When Mg on the Ta site in 2H-TaSe2 (space group P6_3/mmc, No. 194) (1 in 8) is calculated with SG4 (remark: doubtful: it includes the strain energy of another functional's geometry), the ΔE_sub is 1.88 eV.
We ran r2SCAN meta-GGA on W on the Sc site in trigonal Sc2C (space group P-3m1, No. 164) (1 in 18) and found that its ΔE_sub is 1.23 eV.
When Si substituting for Ga (12-fold site) in LaCu4Ga6 (space group P-6m2) (1 in 18) is calculated with DFT (PBEsol), the ΔE_sub is 0.39 eV.
We ran SevenNet-l3i5 (machine-learned potential) on S on the O site (site 2 of 3) in tetragonal Sr2SnO4 (space group P4_2/ncm, No. 138) (1 in 16) and found that its ΔE_sub is 3.39 eV.
We ran r2SCAN meta-GGA on As on the O site (next to 1 Fe) in orthorhombic K2NaFeO3 (space group Cmme, No. 67) (1 in 12) and found that its ΔE_sub is 4.31 eV.
We ran r2SCAN meta-GGA on Ba on the Sr site in rhombohedral Sr2Rh3Sn (space group R-3m, No. 166) (1 in 8) and found that its ΔE_sub is 0.27 eV.
When S on the C site in cubic TiNb3CN3 (space group Pm-3m, No. 221) (1 in 4) is calculated with OFR2 (remark: doubtful: it includes the strain energy of another functional's geometry), the ΔE_sub is 1.31 eV.
We ran r²SCAN+rVV10 on vanadium on the W site in hexagonal WMo2Se2Te4 (space group P-6m2, No. 187) (1 in 4) and found that its ΔE_sub is -0.65 eV.
We ran MACE-MPA-0 (machine-learned potential) on Ru substituting for Cd in stannite Cu2CdSiTe4 (space group I-42m) (1 in 4) and found that its ΔE_sub is 2.07 eV.
When Cl substituting for N (next to 5 Ti and 1 V) in Ti5VC3N3 (space group Pm) (1 in 6) is calculated with mBEEF (remark: doubtful: it includes the strain energy of another functional's geometry), the ΔE_sub is 3.36 eV.
When Fe on the Si site (site 1 of 3) in orthorhombic BaSi2 (1 in 32) is calculated with SevenNet-l3i5 (machine-learned potential), the ΔE_sub is 1.53 eV.
When Si on the Ga site in cubic CrCo2Ga (space group Fm-3m, No. 225) (1 in 8) is calculated with BEEF-vdW, the ΔE_sub is -0.98 eV.
We ran r²SCAN+D3(BJ)-ATM on B on the Ge site in thortveitite-type In2Ge2O7 (space group C2/m, No. 12) (1 in 6) and found that its ΔE_sub is 0.93 eV.
When Mg on the In site in cubic Ti3In (space group Pm-3n, No. 223) (1 in 8) is calculated with r²SCAN+SOC, the ΔE_sub is 1.71 eV.
When In substituting for Si in Y4SiPTe2 (space group P2/m) (1 in 4) is calculated with DFT (PBEsol), the ΔE_sub is 1.52 eV.
We ran DFT (PBEsol) on P on the Te site (site 1 of 3) in triclinic Hg6SSe2Te3 (space group P1, No. 1) (1 in 9) and found that its ΔE_sub is 0.78 eV.
When Sb on the Ti site in trigonal TiSnSe4 (space group P-3m1, No. 164) (1 in 6) is calculated with HSE06+D3(BJ), the ΔE_sub is 3.24 eV.
When F substituting for O in LiLa2FeO6 (space group R-3) (1 in 24) is calculated with r²SCAN+rVV10 (remark: not the ground state; doubtful: it includes the strain energy of another functional's geometry), the ΔE_sub is -1.67 eV.
We ran BEEF-vdW on C substituting for N in U2N2Te (space group I4/mmm) (1 in 10) (remark: doubtful: it includes the strain energy of another functional's geometry) and found that its ΔE_sub is 2.45 eV.
We ran HSE06 hybrid DFT on As on the Te site in orthorhombic AgGaSeTe (space group I2_12_12_1, No. 24) (1 in 8) (remark: doubtful: it includes the strain energy of another functional's geometry) and found that its ΔE_sub is 1.44 eV.
We ran r²SCAN+SOC on Li on the Au site (8-fold site) in tetragonal MgAu6 (space group P4/mmm, No. 123) (1 in 24) (remark: doubtful: it includes the strain energy of another functional's geometry) and found that its ΔE_sub is -0.85 eV.
When La on the Y site (site 1 of 2) in monoclinic Y3Sc2InN6 (space group C2/m, No. 12) (1 in 9) is calculated with r²SCAN+SOC (remark: doubtful: the cells may differ in a second way, such as a distortion that only some of them made, so their differences needn't come from the stated change), the ΔE_sub is 1.78 eV.
When Si substituting for Ga in In3Ga2P2Sb3 (space group C2) (1 in 6) is calculated with r2SCAN meta-GGA (remark: doubtful), the ΔE_sub is 1.55 eV.
We ran HSE06 hybrid DFT on Ni substituting for Co (next to 4 Al, 4 Co and 4 Ta) in TaNbCo3Al3 (space group P4mm) (1 in 12) (remark: doubtful) and found that its ΔE_sub is -0.17 eV.
We ran PET-OMAD-S (machine-learned potential) on Ag on the Cu site (site 3 of 3) in trigonal NiCu2Zn3 (space group P-3m1, No. 164) (1 in 12) and found that its ΔE_sub is 0.32 eV.
We ran mBEEF on Sc substituting for Cr (12-fold site) in Cr (space group Pm-3n) (1 in 32) and found that its ΔE_sub is 2.82 eV.
We ran HSE06 hybrid DFT on Bi on the Mg site (site 2 of 2) in orthorhombic MgS (space group Pmmn, No. 59) (1 in 24) and found that its ΔE_sub is 3.90 eV.
We ran vdW-DF2 on Mn on the Ag site (3-fold site) in trigonal Ag5Bi2O6 (space group P-31m, No. 162) (1 in 15) (remark: doubtful: it includes the strain energy of another functional's geometry) and found that its ΔE_sub is -3.51 eV.
When Bi on the Al site in tetragonal RuAl2 (space group I4/mmm, No. 139) (1 in 18) is calculated with DFT (PBEsol) (remark: doubtful: two programs disagree under PBEsol), the ΔE_sub is 3.20 eV.
When Mn on the Ta site in orthorhombic TiTaRuCo (space group Pmmm, No. 47) (1 in 8) is calculated with SevenNet-l3i5 (machine-learned potential), the ΔE_sub is -0.28 eV.
When Sr on the Y site in cubic LaYOs4 (space group F-43m, No. 216) (1 in 4) is calculated with BLYP (remark: doubtful: it includes the strain energy of another functional's geometry), the ΔE_sub is 1.24 eV.
When As on the Sb site (site 4 of 4) in monoclinic Sb4Te3 (space group C2/m, No. 12) (1 in 24) is calculated with DFT-LDA, the ΔE_sub is 0.34 eV.